DFT results

CsNbN2 (cesium niobium nitride) (space group Pbca, No. 61) was studied in r2SCAN meta-GGA, where its net magnetic moment μ equals 0.00 μ_B/atom.
Within r²SCAN+U, the (0001) surface of NiO2 (nickel oxide) (space group R-3m, No. 166) (against: GaAs) is found to have a semilocal ionization energy of 8.87 eV and a χ (semilocal DFT) of 7.15 eV.
Sr4CdO5 (strontium cadmium oxide) (space group I4/m, No. 87) was studied in PBE0, where its net magnetic moment μ equals 0.00 μ_B/atom.
The (100) surface of CrTe5 (chromium telluride) (space group P2/m, No. 10) was studied in r2SCAN meta-GGA, where its surface energy per unit area equals 0.07 J/m^2.
The (11-22) surface of LiBaAs (lithium barium arsenide) (space group P-6m2, No. 187) was studied in r²SCAN+rVV10, where its surface energy per unit area equals 0.74 J/m^2.
Within r²SCAN+rVV10, K2Cu2SnTe4 (potassium copper tin telluride) (space group Ibam, No. 72) is found to have a net magnetic moment μ of 0.00 μ_B/atom.
Within HSE06 with spin-orbit coupling, Na2Pb3S4 (sodium lead sulfide) (space group C2/m, No. 12) is found to have a minimum direct gap minus fundamental gap from HSE06 with spin-orbit coupling of 0.00 eV.
A15 IrTi3 was studied in r²SCAN+rVV10, where its net magnetic moment μ equals 0.09 μ_B/atom.